Simulation summary

crystal  case  method  remark  E_C − ε(+2/0) with each charge state at its lowest-energy site [eV]
O-vacancy defect in low-density a-InGaZnO4 (4.75 g cm⁻³)  sample-averaged  r²SCAN  a learned potential made the glass; not checked against measurements; the RPA puts such levels lower in energy  -0.02